compound & case & theory & remark & septet electronic energy relative to the quintet [eV] \\
\hline
gaseous MnCp(NH2)⁻ & quintet, anion of: amido(cyclopentadienyl)manganese & B2GP-PLYP-D3(BJ)//ωB97X-D3(BJ) & spin-contaminated & 0.14 \\